DFT results

DFT (LDA) predicts that ordered InP$_{0.5}$Sb$_{0.5}$ in R$\bar{3}$m has a bulk modulus of 70 GPa.

DFT-PBEsol gives Co$_3$Fe$_2$MnNi$_6$ in Pmm2 a density of states within about 0.4 eV of the Fermi level of 0.975 states/eV per atom, a spin polarisation near the Fermi level of -23.28 % and a largest spin moment on one atom of 2.794 μB.

DFT-PBEsol predicts that a 2D sheet of MgI$_2$ (magnesium iodide) has an energy of formation of -1.27 eV per atom.

DFT-PBE predicts that ordered Mg$_{0.2}$Zn$_{0.8}$O in R$\bar{3}$m has a shear modulus (Hill average) of 67.54 GPa, a Young's modulus (Hill average) of 178.0 GPa, an elastic constant C11 of 271.0 GPa, an elastic constant C12 of 115.3 GPa, an elastic constant C13 of 102.1 GPa and an elastic constant C33 of 284.5 GPa.

SevenNet-0 (machine-learned potential) gives Rh$_2$Th in Fd$\bar{3}$m a bulk modulus of 159 GPa.

PET-OMat-S (machine-learned potential) gives ordered GaP$_{0.75}$As$_{0.25}$ in Amm2 (remark: without LO-TO splitting) a top optical phonon of 342 cm⁻¹.

PET-OMAD-S (machine-learned potential) gives a sheet of GeSb2SeTe3 (+2% biaxial strain in its plane) (remark: without LO-TO splitting) a top optical phonon of 172 cm⁻¹.

DFT-PBEsol predicts that BaMgOS in Cmcm (remark: without LO-TO splitting) has a top optical phonon of 662 cm⁻¹.

DFT-PBEsol predicts that TiNbO4 in I-4m2 (+1.12% shear strain between [100] and [001]) has a net moment of 0.09 μB per atom.

PET-MAD-S 1.6 (machine-learned potential) predicts that ZnAl in R-3m has a lowest optical phonon at the zone centre (negative if imaginary) of 124.8 cm⁻¹.

DFT-PBEsol gives ordered Cd$_{0.5}$Zn$_{0.5}$Se in P3m1 a shear modulus (Hill average) of 19.97 GPa, a Young's modulus (Hill average) of 53.65 GPa, an elastic constant C11 of 82.22 GPa, an elastic constant C12 of 44.76 GPa and an elastic constant C13 of 38.99 GPa.

PBE+U predicts that CrMg$_2$O$_8$S in Amm2 has a volume of 12.2 Å³ per atom.

PBE+U predicts that Mn$_3$O$_8$Pb$_2$Y in P4/mmm has a lattice constant a of 3.906 Å and a lattice constant c of 11.88 Å.

GFN1-xTB (tight binding) gives ordered Si$_{3.5}$Ge$_{1.5}$C$_2$ in R3m (external pressure of 6 GPa) a volume of 15.2 Å³ per atom.

DFT (r2SCAN) predicts that GeInPd$_2$ in C222 (external pressure of 2.5 GPa) has a lattice constant a of 2.996 Å, a lattice constant b of 8.575 Å, a lattice constant c of 5.306 Å, a density of 9.752 g/cm³, a mean distance to the nearest neighbour of 2.607 Å and a shortest distance from Pd to its first shell of neighbours of 2.584 Å.

WC predicts that Si$_5$Sn in P2$_1$/m (+2% (001) biaxial strain, out-of-plane dimension fixed) (remark: doubtful: the gap is so narrow that the bands may be inverted) has a hole mass (harmonic mean over directions) of 0.228 m_e.